Computed values

r²SCAN+rVV10 gives EtSH adsorbed on bare monoclinic ZrO2(001) (coverage 0.93 per nm², reacted: split into C2H5S (on Zr) and H (on O), 1 S-H bond opened) (remark: not checked against measurements; the surface is metastable, as it has a lower form; other products may be lower) a reactive adsorption energy from the gas (negative if exothermic) of -2.02 eV.
HSE06-D3//r²SCAN+rVV10 gives SiH(NMe2)3 adsorbed on bare GaN(10-10) (coverage 1.01 per nm², reacted: split into SiC4H13N2 (on Ga and N) and C2H6N (on Ga), 1 Si-N bond opened) (remark: not checked against measurements; other products may be lower) a reactive adsorption energy from the gas (negative if exothermic) of -3.67 eV.
r²SCAN+rVV10 gives O2 on β-Si3N4(0001) terminated by 6.0 Si-H plus 6.0 NH per nm² (coverage 0.67 per nm², reacted: O2H (with H from the surface, on Si)) (remark: not checked against measurements; other products may be lower) a reactive adsorption energy from the gas (negative if exothermic) of -2.46 eV.